With r²SCAN0, we obtain for Sc2InGaO6 [P-3m1, #164] a computed band gap of 4.87 eV. Calculations on ordered ZnS0.875Te0.125 [P3m1, #156] with GGA-PBEsol (remark: doubtful: the gap is so narrow that the bands may be crossed or inverted) yield a computed band gap of 0.10 eV.